Relaxed structures from a DFT study of Ir on Ga's site in GaAlSb2 (P-4m2)

They can include metastable forms and reference structures, such as a clean host or a free molecule. Learned potentials proposed many of the starting structures, and made any amorphous part.

A periodic cell (Al24Ga23IrSb48), relaxed in r2SCAN+rVV10:
96
Lattice="8.6766 0 -12.2576 4.3383 13.0149 -6.1288 8.6766 4.3383 12.2576" pbc="T T T"
Sb 10.862 8.707 -13.811
Sb 10.839 13.031 -13.764
Sb 15.166 13.016 -13.782
Ga 13.012 8.685 -12.262
Ga 8.696 4.297 -12.209
Ga 13.009 13.016 -12.241
Sb 17.304 15.156 -10.797
Sb 8.685 6.514 -10.734
Sb 13.018 6.513 -10.741
Sb 8.654 10.848 -10.714
Sb 13.002 10.845 -10.724
Sb 8.796 2.143 -10.607
Al 6.534 2.18 -9.177
Al 6.508 6.505 -9.195
Al 10.851 6.529 -9.19
Al 15.181 10.844 -9.198
Al 10.831 10.855 -9.177
Al 15.178 15.177 -9.198
Al 10.923 2.239 -9.073
Sb 6.489 8.674 -7.66
Sb 15.183 8.67 -7.664
Sb 15.157 13.009 -7.655
Sb 6.5 4.349 -7.63
Sb 10.865 4.411 -7.587
Sb 10.839 8.685 -7.638
Sb 6.288 12.98 -7.582
Sb 10.77 13.021 -7.632
Ga 4.327 0.002 -6.112
Ga 8.668 4.347 -6.104
Ga 4.322 4.354 -6.102
Ga 13.041 4.366 -6.105
Ga 8.655 8.678 -6.131
Ga 13.023 8.664 -6.123
Ga 8.55 13.024 -6.128
Ga 12.975 13.008 -6.135
Ga 17.345 13.003 -6.148
Sb 4.332 11.042 -4.734
Sb 4.303 2.165 -4.57
Sb 8.658 2.171 -4.591
Sb 8.67 6.517 -4.592
Sb 13.046 6.509 -4.567
Sb 4.331 6.562 -4.616
Sb 8.659 10.85 -4.612
Sb 13.02 10.836 -4.61
Sb 17.363 10.832 -4.625
Sb 13.017 15.182 -4.618
Sb 17.361 15.174 -4.628
Al 6.494 6.525 -3.063
Al 10.851 6.506 -3.065
Al 10.841 10.836 -3.083
Al 15.203 10.798 -3.076
Al 6.469 10.891 -3.109
Al 19.521 10.851 -3.066
Al 10.848 15.176 -3.076
Al 15.193 15.169 -3.084
Al 19.533 15.237 -3.097
Al 6.487 2.169 -3.049
Al 15.232 6.46 -3.044
Sb 15.307 4.171 -1.619
Sb 6.485 8.712 -1.551
Sb 15.206 12.986 -1.559
Sb 2.165 4.341 -1.512
Sb 10.896 4.333 -1.533
Sb 6.518 4.35 -1.524
Sb 15.222 8.634 -1.509
Sb 10.854 8.677 -1.529
Sb 10.844 12.999 -1.544
Ga 4.345 4.337 0.004
Ga 8.709 4.337 -0.016
Ga 13.122 4.307 -0.05
Ir 17.228 4.522 0.024
Ga 8.67 8.687 -0.028
Ga 13.034 8.662 -0.011
Ga 8.665 12.98 -0.03
Ga 13.034 12.984 -0.048
Ga 17.36 13.028 -0.014
Sb 4.326 2.173 1.532
Sb 8.691 6.511 1.498
Sb 13.073 6.476 1.489
Sb 8.677 10.834 1.518
Sb 13.026 10.834 1.504
Sb 13.009 15.147 1.467
Al 10.804 15.079 2.944
Al 6.521 6.505 3.046
Al 10.884 6.482 3.022
Al 10.857 10.81 3.047
Al 15.132 15.183 3.064
Sb 6.507 4.336 4.589
Sb 10.857 4.325 4.585
Sb 10.864 8.642 4.585
Sb 10.832 12.98 4.575
Ga 8.681 4.325 6.102
Ga 8.687 8.671 6.098
Ga 12.988 13.105 6.116
Sb 8.676 6.501 7.617
Al 10.788 6.497 9.223

A periodic cell (Al24Ga23IrSb48, charge -1, atomic moments summing to 0.6 μB), relaxed in r2SCAN+rVV10:
96
Lattice="8.6766 0 -12.2576 4.3383 13.0149 -6.1288 8.6766 4.3383 12.2576" pbc="T T T"
Al 10.908 10.906 -15.4
Al 10.835 6.49 -15.302
Sb 10.879 8.711 -13.836
Sb 10.85 13.029 -13.785
Sb 15.181 13.014 -13.787
Ga 8.715 8.698 -12.294
Ga 13.011 8.673 -12.262
Ga 13.017 13.012 -12.257
Ir 8.721 0.168 -12.172
Sb 8.685 6.53 -10.752
Sb 8.697 10.851 -10.764
Sb 8.605 2.222 -10.652
Sb 13.005 6.499 -10.742
Sb 13.016 10.846 -10.729
Sb 17.357 15.184 -10.734
Al 10.803 2.185 -9.18
Al 6.52 6.488 -9.19
Al 10.838 6.503 -9.191
Al 10.843 10.848 -9.192
Al 15.19 10.846 -9.194
Al 15.184 15.181 -9.194
Sb 6.493 8.65 -7.658
Sb 10.835 8.678 -7.652
Sb 15.183 8.671 -7.66
Sb 10.847 4.348 -7.628
Sb 6.468 4.357 -7.587
Sb 6.348 12.861 -7.625
Sb 10.799 13.01 -7.637
Sb 15.179 13.015 -7.645
Ga 8.573 12.979 -6.156
Ga 4.341 0.01 -6.13
Ga 4.305 4.346 -6.056
Ga 8.67 4.338 -6.112
Ga 13.013 4.346 -6.113
Ga 4.349 8.725 -6.088
Ga 8.656 8.672 -6.135
Ga 13.01 8.675 -6.139
Ga 12.991 13.015 -6.136
Ga 17.373 13.027 -6.141
Sb 4.414 10.995 -4.736
Sb 4.284 2.144 -4.554
Sb 8.662 2.166 -4.592
Sb 4.319 6.531 -4.573
Sb 8.666 6.514 -4.594
Sb 13.014 6.522 -4.596
Sb 8.679 10.837 -4.6
Sb 13.021 10.847 -4.612
Sb 17.363 10.85 -4.618
Sb 13.013 15.19 -4.607
Sb 17.378 15.217 -4.636
Al 6.484 2.155 -3.055
Al 10.84 6.504 -3.064
Al 15.181 6.486 -3.053
Al 6.498 10.845 -3.08
Al 10.851 10.83 -3.073
Al 15.196 10.836 -3.077
Al 10.818 15.167 -3.09
Al 15.207 15.189 -3.09
Al 6.497 6.504 -3.05
Sb 2.139 4.308 -1.507
Sb 6.505 4.332 -1.517
Sb 10.882 4.34 -1.523
Sb 15.371 4.334 -1.491
Sb 6.506 8.684 -1.518
Sb 10.849 8.673 -1.519
Sb 15.189 8.673 -1.53
Sb 10.847 13.004 -1.539
Sb 15.207 13.017 -1.548
Ga 13.122 4.362 -0.062
Ga 4.324 4.313 0
Ga 8.696 4.335 -0.013
Ga 8.678 8.68 0.002
Ga 13.024 8.677 -0.004
Ga 17.329 8.677 0.03
Ga 8.675 13.014 -0.01
Ga 13.03 13.011 -0.028
Sb 4.29 2.141 1.515
Sb 8.678 6.507 1.521
Sb 13.025 6.509 1.511
Sb 8.689 10.854 1.528
Sb 13.031 10.851 1.515
Sb 13.011 15.171 1.499
Al 15.198 15.123 3.013
Al 6.502 6.496 3.055
Al 10.857 6.506 3.051
Al 15.137 6.559 3.123
Al 10.865 10.857 3.068
Al 10.855 15.207 3.068
Sb 6.494 4.324 4.595
Sb 10.852 4.34 4.594
Sb 10.862 8.677 4.602
Sb 10.871 13.028 4.604
Ga 8.675 4.331 6.114
Ga 8.686 8.677 6.112
Sb 8.657 6.511 7.636
Al 10.768 6.432 9.257

A periodic cell (Al24Ga23IrSb48, charge -1, atomic moments summing to 0.6 μB), relaxed in r2SCAN+rVV10:
96
Lattice="8.6766 0 -12.2576 4.3383 13.0149 -6.1288 8.6766 4.3383 12.2576" pbc="T T T"
Al 10.891 10.859 -15.355
Al 10.841 6.492 -15.306
Sb 10.852 8.687 -13.798
Sb 10.848 13.016 -13.785
Sb 15.184 13.013 -13.785
Ga 8.692 8.684 -12.268
Ga 13.01 8.669 -12.259
Ga 13.018 13.015 -12.259
Ir 8.687 0.092 -12.205
Ga 8.667 4.326 -12.216
Sb 8.632 2.157 -10.705
Sb 8.671 6.527 -10.734
Sb 13.001 6.493 -10.74
Sb 8.68 10.846 -10.747
Sb 13.013 10.841 -10.735
Sb 17.36 15.183 -10.73
Al 6.493 2.203 -9.151
Al 10.809 2.179 -9.184
Al 6.507 6.513 -9.185
Al 10.836 6.514 -9.187
Al 15.185 10.849 -9.196
Al 10.841 10.853 -9.195
Sb 6.491 8.678 -7.651
Sb 10.841 8.684 -7.651
Sb 15.184 8.672 -7.662
Sb 6.373 12.955 -7.652
Sb 10.841 4.346 -7.639
Sb 6.49 4.364 -7.617
Sb 10.806 13.011 -7.641
Sb 15.182 13.015 -7.649
Ga 8.581 12.992 -6.159
Ga 4.347 0.007 -6.128
Ga 8.671 4.341 -6.11
Ga 13.011 4.343 -6.117
Ga 4.327 4.352 -6.096
Ga 4.339 8.728 -6.091
Ga 8.664 8.673 -6.13
Ga 13.015 8.676 -6.134
Ga 12.996 13.013 -6.137
Ga 17.371 13.024 -6.138
Sb 4.362 10.96 -4.673
Sb 4.313 2.17 -4.591
Sb 8.67 2.163 -4.594
Sb 4.325 6.526 -4.592
Sb 8.672 6.509 -4.591
Sb 13.02 6.513 -4.6
Sb 8.661 10.838 -4.605
Sb 13.018 10.843 -4.609
Sb 17.362 10.845 -4.618
Sb 13.011 15.182 -4.612
Sb 17.378 15.197 -4.621
Al 6.491 2.162 -3.06
Al 10.849 2.174 -3.061
Al 6.495 6.509 -3.055
Al 10.848 6.507 -3.061
Al 15.191 6.503 -3.059
Al 6.483 10.841 -3.07
Al 10.838 10.839 -3.077
Al 15.193 10.846 -3.072
Al 15.199 15.192 -3.085
Sb 2.146 4.312 -1.517
Sb 6.505 4.333 -1.522
Sb 10.886 4.341 -1.516
Sb 15.337 4.351 -1.506
Sb 6.51 8.678 -1.514
Sb 10.849 8.677 -1.521
Sb 15.198 8.681 -1.528
Sb 10.846 13.009 -1.537
Sb 15.201 13.021 -1.541
Ga 4.322 4.317 -0.002
Ga 8.692 4.336 -0.012
Ga 13.112 4.35 -0.031
Ga 8.68 8.673 0.007
Ga 13.028 8.674 -0.006
Ga 8.678 13.018 -0.005
Ga 13.025 13.013 -0.022
Sb 4.297 2.141 1.515
Sb 8.678 6.497 1.525
Sb 13.028 6.506 1.521
Sb 8.684 10.847 1.524
Sb 13.023 10.846 1.513
Sb 13.015 15.172 1.501
Al 6.481 2.161 3.042
Al 15.187 15.165 3.039
Al 6.497 6.499 3.057
Al 10.855 6.51 3.056
Al 10.857 10.861 3.065
Al 10.861 15.212 3.069
Sb 6.496 4.326 4.597
Sb 10.854 4.339 4.597
Sb 10.858 8.682 4.598
Sb 10.868 13.032 4.602
Ga 8.677 4.335 6.116
Ga 8.685 8.676 6.114
Sb 8.67 6.508 7.636
Al 10.815 6.461 9.215

A periodic cell (Al24Ga23IrSb48, charge +1, atomic moments summing to 0.6 μB), relaxed in r2SCAN+rVV10:
96
Lattice="8.6766 0 -12.2576 4.3383 13.0149 -6.1288 8.6766 4.3383 12.2576" pbc="T T T"
Sb 10.87 8.689 -13.807
Sb 10.854 13.031 -13.77
Sb 15.185 13.024 -13.766
Ga 13.014 8.68 -12.254
Ga 13.018 13.015 -12.239
Sb 8.641 2.143 -10.75
Sb 8.684 6.51 -10.747
Sb 13.013 6.509 -10.742
Sb 8.689 10.843 -10.745
Sb 13.014 10.847 -10.727
Sb 17.369 15.193 -10.724
Al 10.835 2.16 -9.193
Al 10.845 6.498 -9.198
Al 10.846 10.829 -9.185
Al 15.186 10.84 -9.195
Al 15.197 15.181 -9.19
Sb 6.509 8.658 -7.656
Sb 15.18 8.669 -7.66
Sb 10.8 13.009 -7.657
Sb 15.166 13.011 -7.655
Sb 6.498 4.341 -7.627
Sb 10.836 4.338 -7.647
Sb 10.846 8.658 -7.64
Sb 6.403 12.948 -7.649
Ga 8.676 4.338 -6.118
Ga 13.018 4.329 -6.135
Ga 8.673 8.663 -6.13
Ga 13.027 8.662 -6.12
Ga 8.622 13.004 -6.122
Ga 12.983 13.007 -6.141
Ga 17.341 13.009 -6.142
Sb 4.334 10.919 -4.7
Sb 4.327 2.15 -4.589
Sb 8.679 2.176 -4.593
Sb 4.337 6.518 -4.595
Sb 8.684 6.508 -4.596
Sb 13.036 6.487 -4.586
Sb 8.671 10.839 -4.611
Sb 13.007 10.844 -4.613
Sb 17.352 10.843 -4.616
Sb 13.009 15.181 -4.621
Sb 17.35 15.181 -4.616
Al 6.504 2.166 -3.061
Al 6.51 6.508 -3.065
Al 10.861 6.503 -3.062
Al 15.23 6.498 -3.051
Al 10.843 10.841 -3.072
Al 15.183 10.843 -3.082
Al 19.514 10.847 -3.072
Al 6.504 10.881 -3.082
Al 15.176 15.177 -3.079
Al 19.512 15.226 -3.081
Sb 2.173 4.329 -1.521
Sb 6.524 4.338 -1.525
Sb 10.895 4.338 -1.523
Sb 15.329 4.303 -1.458
Sb 6.486 8.695 -1.544
Sb 10.849 8.677 -1.532
Sb 15.187 8.673 -1.533
Sb 10.838 13.014 -1.539
Sb 15.184 13.008 -1.539
Ir 0.046 0.046 0.04
Ga 4.351 4.338 -0.008
Ga 8.706 4.339 -0.008
Ga 13.078 4.343 0.017
Ga 8.675 8.691 -0.026
Ga 13.019 8.681 -0.012
Ga 17.349 8.687 -0.022
Ga 8.691 13.012 0.007
Ga 13.011 13.004 -0.027
Ga 17.357 13.025 -0.029
Ga 17.342 17.347 -0.005
Sb 4.314 2.168 1.511
Sb 8.675 6.521 1.502
Sb 13.021 6.519 1.516
Sb 8.68 10.846 1.522
Sb 13.021 10.85 1.51
Sb 13.016 15.178 1.493
Al 6.499 2.163 3.043
Al 6.508 6.504 3.049
Al 10.842 6.508 3.048
Al 15.18 15.139 3.028
Al 15.155 6.523 3.088
Al 10.855 10.834 3.052
Al 15.186 10.833 3.056
Al 10.878 15.164 3.061
Sb 6.498 4.334 4.585
Sb 10.845 4.336 4.585
Sb 10.853 8.671 4.597
Sb 10.84 13.003 4.6
Ga 8.671 4.329 6.1
Ga 8.676 8.684 6.104
Ga 13.01 13.023 6.111
Ga 12.993 8.679 6.151
Sb 8.676 6.505 7.62
Al 10.808 6.504 9.196

A periodic cell (Al12Ga11IrSb24, charge +2), relaxed in HSE06:
48
Lattice="-4.3383 -8.6766 -6.1288 4.3383 -8.6766 6.1288 -8.6766 4.3383 6.1288" pbc="T T T"
Ir -4.328 -8.679 -6.049
Al -6.542 -6.531 -3.073
Sb -2.213 -4.357 -1.556
Sb -2.189 -12.999 -1.529
Sb -6.492 -8.682 -1.534
Sb -2.185 -8.69 -1.524
Sb -6.542 -4.35 -1.542
Ga -4.353 -12.988 0.005
Ga -4.346 -8.679 0.013
Ga -8.704 -4.353 0.032
Ga -4.372 -4.352 -0.007
Sb -0.014 -2.179 1.437
Sb -0.025 -15.196 1.452
Sb -8.665 -6.528 1.523
Sb -4.327 -6.509 1.518
Sb -8.675 -2.16 1.51
Sb -4.341 -2.183 1.513
Sb -4.349 -10.851 1.554
Sb 0.016 -10.829 1.566
Sb 0.027 -6.527 1.556
Al -10.84 -6.487 3.025
Al -6.49 -6.496 3.049
Al -10.84 -2.211 3.025
Al -6.51 -2.189 3.041
Al -2.187 -2.152 3.044
Al -2.172 -10.851 3.072
Al -6.545 -10.821 3.061
Al -2.162 -6.501 3.056
Sb -6.473 -8.667 4.588
Sb -2.119 -8.672 4.587
Sb -6.505 -4.339 4.585
Sb -2.152 -4.329 4.573
Sb -6.502 -0.018 4.574
Sb -6.638 -13.008 4.679
Sb 2.302 -8.671 4.708
Ga -8.687 -0.073 6.037
Ga -4.297 -8.679 6.111
Ga -8.657 -8.612 6.052
Ga -8.667 -4.34 6.1
Ga -4.33 -4.324 6.092
Ga -4.337 0.007 6.102
Ga 0.013 -8.665 6.188
Sb -4.335 -6.494 7.615
Sb -4.33 -2.168 7.62
Sb -0.035 -6.465 7.675
Al -6.453 -6.526 9.19
Al -2.228 -6.525 9.196
Al -6.448 -2.139 9.192

A periodic cell (Al12Ga11IrSb24, charge +1, net moment 1 μB), relaxed in HSE06:
48
Lattice="-4.3383 -8.6766 -6.1288 4.3383 -8.6766 6.1288 -8.6766 4.3383 6.1288" pbc="T T T"
Al -6.527 -6.551 -3.107
Sb -2.203 -13.007 -1.552
Sb -6.467 -4.369 -1.574
Sb -2.173 -4.371 -1.581
Sb -6.504 -8.693 -1.543
Sb -2.184 -8.7 -1.537
Ga -4.348 -8.696 -0.002
Ga -8.586 -4.369 0.012
Ga -4.321 -4.363 -0.026
Sb -0.022 -15.281 1.426
Sb -0.001 -2.118 1.413
Sb -4.356 -10.865 1.542
Sb 0.008 -10.854 1.548
Sb -8.643 -6.535 1.528
Sb -4.332 -6.521 1.505
Sb 0.019 -6.523 1.542
Sb -8.655 -2.184 1.513
Sb -4.346 -2.195 1.502
Al -10.845 -6.494 3.005
Al -2.172 -6.51 3.05
Al -10.848 -2.228 3
Al -2.171 -2.155 3.016
Al -6.521 -10.868 3.105
Al -2.178 -10.856 3.06
Al -6.482 -6.516 3.067
Al -6.497 -2.199 3.058
Sb -6.5 -8.685 4.604
Sb -2.201 -8.68 4.584
Sb -6.498 -4.353 4.602
Sb -2.168 -4.331 4.562
Sb -6.479 -0.028 4.588
Sb -6.5 -13.027 4.735
Sb 2.171 -8.682 4.746
Ga -8.692 -8.669 6.068
Ga -4.344 -8.678 6.146
Ga -8.676 -4.351 6.104
Ga -4.324 -4.339 6.12
Ga -0.025 -4.331 6.121
Ga -8.668 -0.039 6.053
Ga -4.323 -0.023 6.137
Ga -0.084 -8.68 6.161
Sb -4.331 -6.498 7.665
Sb -0.045 -6.489 7.661
Sb -4.329 -2.193 7.67
Al -6.485 -6.502 9.213
Al -2.196 -6.508 9.236
Al -6.482 -2.184 9.218
Ir -4.331 -4.351 12.207

A periodic cell (Al12Ga11IrSb24), relaxed in HSE06:
48
Lattice="-4.3383 -8.6766 -6.1288 4.3383 -8.6766 6.1288 -8.6766 4.3383 6.1288" pbc="T T T"
Al -6.501 -6.567 -3.148
Sb -2.214 -13.003 -1.573
Sb -6.388 -4.38 -1.612
Sb -2.133 -4.379 -1.599
Sb -6.516 -8.692 -1.545
Sb -2.177 -8.7 -1.548
Ga -0.046 -13.063 -0.037
Ga -8.653 -8.709 0.039
Ga -4.345 -8.699 -0.015
Ga -0.007 -8.691 -0.012
Ga -8.461 -4.368 0.003
Ga -4.273 -4.357 -0.038
Sb -0.024 -15.388 1.364
Sb 0 -2.008 1.355
Sb -4.362 -10.866 1.532
Sb 0.007 -10.873 1.537
Sb -8.631 -6.524 1.536
Sb -4.335 -6.519 1.498
Sb 0.02 -6.508 1.539
Sb -8.644 -2.193 1.523
Sb -4.355 -2.195 1.506
Al -2.179 -10.852 3.05
Al -10.871 -6.485 2.976
Al -2.178 -6.506 3.047
Al -10.875 -2.237 2.971
Al -2.145 -2.14 2.986
Al -6.495 -10.9 3.145
Al 2.166 -10.811 3.118
Al 2.171 -6.561 3.127
Al -6.479 -6.522 3.083
Al -6.495 -2.191 3.082
Sb -6.527 -8.69 4.618
Sb -2.281 -8.677 4.58
Sb -6.497 -4.353 4.617
Sb -2.178 -4.318 4.551
Sb -6.465 -0.018 4.607
Sb -6.368 -13.021 4.803
Sb 2.046 -8.691 4.806
Ga -4.32 -4.339 6.142
Ga -0.03 -4.339 6.112
Ga -8.654 0.015 6.084
Ga -4.391 -8.668 6.178
Ga -0.188 -8.683 6.157
Sb -4.332 -6.489 7.708
Sb -0.059 -6.494 7.662
Sb -4.327 -2.203 7.714
Al -2.176 -6.467 9.283
Ir -4.328 -4.351 12.01

A periodic cell (Al12Ga11IrSb24, charge -1, net moment 1 μB), relaxed in HSE06:
48
Lattice="-4.3383 -8.6766 -6.1288 4.3383 -8.6766 6.1288 -8.6766 4.3383 6.1288" pbc="T T T"
Al -6.477 -6.517 -3.073
Sb -2.159 -13.063 -1.529
Sb -6.51 -8.669 -1.515
Sb -2.146 -8.676 -1.508
Sb -6.513 -4.339 -1.533
Sb -2.152 -4.292 -1.537
Ga -0.008 -13.185 0.025
Ga -8.679 -8.671 0.012
Ga -4.332 -8.679 0.008
Ga -8.734 -4.34 -0.048
Ga -4.331 -4.317 -0.011
Ga 0.008 -4.173 0.019
Sb -4.35 -10.86 1.531
Sb -0.002 -10.914 1.481
Sb -8.661 -6.496 1.527
Sb -4.335 -6.496 1.519
Sb -0.02 -6.437 1.466
Sb -8.661 -2.177 1.52
Sb -4.303 -2.149 1.519
Sb 0.055 -15.411 1.56
Sb 0.098 -1.963 1.576
Al -2.16 -10.856 3.05
Al -6.518 -10.912 3.091
Al -10.792 -6.523 3.119
Al -6.503 -6.52 3.071
Al -2.162 -6.506 3.052
Al -10.812 -2.16 3.095
Al -6.485 -2.152 3.054
Al -2.115 -2.143 3.055
Sb 2.152 -8.648 4.515
Sb -6.532 -8.71 4.59
Sb -2.183 -8.682 4.586
Sb -6.5 -4.333 4.59
Sb -2.164 -4.335 4.582
Sb -6.508 0.022 4.594
Sb -6.666 -13.026 4.712
Ga -4.356 -8.687 6.116
Ga 0.018 -8.67 6.081
Ir 4.168 -8.697 6.083
Ga 0.005 -4.352 6.127
Ga -8.666 -4.337 6.139
Ga -4.329 -4.345 6.125
Sb -4.325 -6.518 7.652
Sb 0.006 -6.517 7.655
Sb -4.337 -2.175 7.65
Al -6.544 -2.161 9.13
Al -6.523 -6.493 9.15
Al -2.159 -6.459 9.213

A periodic cell (Al12Ga11IrSb24, charge -2), relaxed in HSE06:
48
Lattice="-4.3383 -8.6766 -6.1288 4.3383 -8.6766 6.1288 -8.6766 4.3383 6.1288" pbc="T T T"
Al -6.49 -6.496 -3.061
Al -2.198 -6.493 -3.06
Al -2.174 -10.855 -3.044
Sb -2.168 -13.058 -1.549
Sb -6.525 -8.663 -1.515
Sb -2.146 -8.67 -1.531
Sb -6.462 -4.313 -1.531
Sb -2.127 -4.298 -1.54
Ga -8.666 -4.326 -0.055
Ga -8.684 -8.677 0.031
Ga -4.328 -8.673 -0.013
Ga -0.005 -8.675 0.015
Ga -4.297 -4.309 -0.007
Ga 0.013 -4.151 0.048
Ga -0.04 -13.212 0.051
Sb -0.015 -15.469 1.545
Sb -4.338 -10.854 1.502
Sb 0.017 -10.914 1.487
Sb -8.681 -6.486 1.53
Sb -4.349 -6.497 1.518
Sb -0.014 -6.437 1.479
Sb -8.689 -2.173 1.529
Sb -4.323 -2.148 1.529
Sb 0.039 -1.9 1.543
Al -2.155 -10.843 3.039
Al -6.489 -10.913 3.073
Al 2.156 -10.794 3.067
Al 2.125 -6.555 3.053
Al -6.523 -6.528 3.077
Al -2.174 -6.508 3.051
Al -6.508 -2.145 3.063
Al -2.126 -2.147 3.061
Sb -6.526 -13.032 4.649
Sb -6.56 -8.719 4.599
Sb -2.216 -8.68 4.585
Sb 2.199 -8.664 4.632
Sb -6.51 -4.333 4.595
Sb -2.181 -4.341 4.589
Sb -6.509 0.03 4.604
Ga -4.384 -8.683 6.122
Ga 0.004 -8.692 6.05
Ga -4.34 -4.353 6.141
Ga 0.004 -4.368 6.118
Sb 0.017 -6.542 7.632
Sb -4.333 -6.524 7.674
Sb -4.347 -2.183 7.675
Al -2.127 -6.463 9.19
Ir -4.343 -4.344 12.129

A periodic cell (Al12Ga11IrSb24, charge -4), relaxed in HSE06 with forces of up to 0.14 eV/Å left:
48
Lattice="-4.3383 -8.6766 -6.1288 4.3383 -8.6766 6.1288 -8.6766 4.3383 6.1288" pbc="T T T"
Al -2.231 -10.907 -3.084
Al -6.42 -6.461 -3.129
Al -2.241 -6.43 -3.063
Sb -6.498 -8.657 -1.588
Sb -2.159 -8.67 -1.611
Sb -2.155 -13.074 -1.534
Sb -6.47 -4.308 -1.535
Sb -2.099 -4.285 -1.505
Ga -8.7 -4.303 -0.076
Ga -8.657 -8.675 -0.007
Ga -4.315 -8.676 -0.05
Ga -0.032 -8.671 -0.03
Ir -12.978 -4.347 -0.007
Ga -4.293 -4.293 -0.017
Ga -0.064 -13.084 0.119
Ga 0.008 -4.282 0.126
Sb 0.038 -15.328 1.449
Sb -4.354 -10.849 1.484
Sb -0.026 -10.825 1.495
Sb -8.697 -6.483 1.516
Sb -4.354 -6.498 1.499
Sb -0.017 -6.536 1.523
Sb -8.708 -2.169 1.548
Sb -4.307 -2.135 1.52
Sb 0.033 -2.04 1.454
Al -2.187 -10.824 3.047
Al -2.082 -2.189 3.022
Al -6.49 -10.91 3.108
Al 2.114 -10.779 3.096
Al 2.13 -6.614 3.103
Al -6.529 -6.532 3.065
Al -2.193 -6.539 3.065
Al -6.497 -2.127 3.05
Sb -6.595 -8.697 4.617
Sb -2.232 -8.686 4.618
Sb -2.198 -4.358 4.594
Sb -6.502 -4.327 4.584
Sb -6.526 0.023 4.621
Sb -6.601 -13.015 4.683
Sb 2.356 -8.707 4.663
Ga 0.088 -8.689 5.995
Ga -4.408 -8.674 6.14
Ga 0.005 -4.387 6.112
Ga -4.344 -4.361 6.172
Sb 0.028 -6.56 7.629
Sb -4.349 -6.529 7.714
Sb -4.349 -2.165 7.686
Al -2.116 -6.441 9.227

A periodic cell (Al12Ga11IrSb24, charge -3, net moment 1 μB), relaxed in HSE06:
48
Lattice="-4.3383 -8.6766 -6.1288 4.3383 -8.6766 6.1288 -8.6766 4.3383 6.1288" pbc="T T T"
Al -2.21 -10.877 -3.064
Al -6.444 -6.473 -3.098
Al -2.221 -6.451 -3.061
Sb -6.512 -8.655 -1.553
Sb -2.15 -8.664 -1.571
Sb -2.158 -13.057 -1.535
Sb -6.465 -4.308 -1.531
Sb -2.109 -4.288 -1.518
Ga -8.677 -4.309 -0.059
Ga -8.669 -8.67 0.012
Ga -4.321 -8.669 -0.035
Ga -0.019 -8.669 -0.001
Ga -4.294 -4.297 -0.012
Ga -0.048 -13.148 0.094
Ga 0.013 -4.206 0.096
Sb 0.021 -15.398 1.49
Sb -0.002 -10.868 1.49
Sb -4.341 -10.843 1.493
Sb -8.691 -6.48 1.526
Sb -4.351 -6.494 1.508
Sb -0.013 -6.478 1.499
Sb -8.697 -2.164 1.541
Sb -4.316 -2.14 1.53
Sb 0.029 -1.963 1.499
Al -2.167 -10.831 3.045
Al -2.102 -2.169 3.045
Al -6.484 -10.899 3.086
Al 2.134 -10.788 3.081
Al 2.128 -6.572 3.079
Al -6.526 -6.523 3.072
Al -2.181 -6.517 3.057
Al -6.503 -2.132 3.061
Sb -6.575 -8.699 4.609
Sb -2.226 -8.678 4.601
Sb 2.245 -8.681 4.634
Sb -6.508 -4.326 4.593
Sb -2.192 -4.347 4.596
Sb -6.517 0.032 4.614
Sb -6.543 -13.01 4.653
Ga 0.033 -8.687 6.033
Ga -4.396 -8.673 6.132
Ga 0.004 -4.373 6.118
Ga -4.344 -4.353 6.158
Sb 0.025 -6.545 7.636
Sb -4.34 -6.521 7.696
Sb -4.346 -2.169 7.68
Al -2.121 -6.446 9.211
Ir -4.328 -4.346 12.151

A periodic cell (Al12Ga11IrSb24, net moment 2 μB), relaxed in HSE06:
48
Lattice="-4.3383 -8.6766 -6.1288 4.3383 -8.6766 6.1288 -8.6766 4.3383 6.1288" pbc="T T T"
Al -6.522 -6.53 -3.067
Sb -2.174 -13.042 -1.546
Sb -6.515 -8.687 -1.524
Sb -2.165 -8.689 -1.526
Sb -6.503 -4.35 -1.54
Sb -2.173 -4.337 -1.548
Ga -4.339 -8.686 -0.004
Ga -8.686 -4.354 -0.024
Ga -4.337 -4.344 -0.007
Sb -0.008 -15.33 1.526
Sb -4.337 -10.863 1.516
Sb 0.013 -10.892 1.515
Sb -8.673 -6.516 1.52
Sb -4.338 -6.517 1.517
Sb 0.007 -6.49 1.509
Sb -8.674 -2.183 1.509
Sb -4.336 -2.174 1.516
Sb 0.006 -2.059 1.526
Al -6.508 -10.877 3.055
Al -2.163 -10.864 3.05
Al -10.834 -6.513 3.062
Al -6.508 -6.522 3.06
Al -2.165 -6.519 3.051
Al -10.836 -2.192 3.052
Al -6.508 -2.177 3.051
Al -2.173 -2.169 3.063
Sb -6.562 -13.026 4.64
Sb -6.51 -8.706 4.584
Sb -2.166 -8.692 4.582
Sb 2.229 -8.683 4.646
Sb -2.169 -4.354 4.585
Sb -6.506 -4.347 4.588
Sb -6.507 -0.002 4.586
Ga -8.68 -8.769 6.108
Ga -4.337 -8.694 6.112
Ga 0.011 -8.69 6.106
Ga -8.672 -4.351 6.121
Ga -4.337 -4.353 6.119
Ga 0 -4.354 6.12
Ga -4.346 -0.011 6.133
Ga -8.677 0.06 6.106
Sb -4.333 -6.525 7.642
Sb -0.009 -6.521 7.644
Sb -4.339 -2.188 7.647
Al -6.494 -6.506 9.184
Al -2.173 -6.505 9.187
Al -6.503 -2.194 9.182
Ir -4.335 -4.354 12.232
